HSE06 run on Al1 Ga2 In1 Se6 (110) surface (space group C2/c), 8.4 Å thick finished: mean distance to the nearest neighbour = 2.372 Å, distance between the film's outermost nuclei = 8.252 Å, shortest distance between two atoms = 2.294 Å
PBEsol run on O4 Ti1 V1 (110) surface (space group Pmma), 7.9 Å thick finished: mean distance to the nearest neighbour = 1.792 Å, distance between the film's outermost nuclei = 7.154 Å, shortest distance between two atoms = 1.697 Å
r²SCAN run on Ni2CuAl (space group I4/mmm), (100) surface, 5.6 Å film finished: mean distance to the nearest neighbour = 2.421 Å, distance between the film's outermost nuclei = 3.750 Å, shortest distance between two atoms = 2.377 Å
HSE06 run on In1 O4 Ta1 (001) surface (space group C2/m), 6.6 Å thick finished: mean distance to the nearest neighbour = 1.906 Å, distance between the film's outermost nuclei = 6.579 Å, shortest distance between two atoms = 1.711 Å